First-principles data

Calculations on a Pb atom occupying a Cu lattice site (PbCu) in Cu3Sn in P63/mmc (on 1 of 18 sublattice sites) with HSE06 (remark: doubtful: it includes the strain energy of another functional's geometry) yield a substitution energy of 1.91 eV.